DFT results

Within hybrid DFT (HSE06), monoclinic In2ScBN4 (Pm) is found to have a calculated band gap Eg of 1.80 eV.
Within PBE+U, calcite-type ferrous carbonate (remark: not the ground state) is found to have a calculated band gap Eg of 0.00 eV.